Computed values

At the DFT-r2SCAN level, germanium replacing antimony (site 6 of 8) in In3AlSb4 [Cm, monoclinic] (1 in 16) shows a substitution energy of 0.94 eV.
At the DFT-PBEsol level, phosphorus replacing nitrogen (site 2 of 4) in Ga5N4As [R3m, rhombohedral] (1 in 16) shows a substitution energy of 1.37 eV.
At the DFT-r2SCAN level, Sc5MnCu4 [P4/mmm, tetragonal] (remark: doubtful) shows a bulk modulus of 85 GPa.
At the r2SCAN+rVV10 level, HfTiGe2O8 [Pm, monoclinic] shows a calculated widest gap near the Fermi level of 2.328 eV and a calculated gap between filled and empty levels of 2.328 eV.
At the DFT-r2SCAN level, La3YSc2O6 [C2/m] shows a calculated band gap of 0.00 eV.
At the r2SCAN+SOC level, La4RuIr [Cmmm, orthorhombic] (remark: doubtful: it includes the strain energy of another functional's geometry) shows an energy of formation of -0.47 eV per atom.
At the MS0 level, an atomically thin sheet of InGa3Te2Se2 [Cm, monoclinic] (2 layers) (remark: doubtful) shows an electron affinity of 4.65 eV.
According to DFT-PBEsol, IrNi5 [Cm, monoclinic] has a net moment of 0.58 μB per atom.